Simulation summary

Q: What does r²SCAN+rVV10 give for initially bare anatase TiO2(001), after adsorbing 5.5 HBr per nm² (1.28 nm² cell) (remark: a rebuilt layer, which a real surface needn't reach; from a provisional projection; the starting surface has a lower form)?
A: The mean Br-Ti ICOHP (added Br bonded to 1 Ti) is -3.37 eV and the mean Br-Ti bond order ICOBI (added Br bonded to 1 Ti) is 0.75.